First-principles data

HSE06 gives the (010) surface of MgZn4Se4Te (Imm2) (6.1 Å film) a theoretical E_g of 2.42 eV.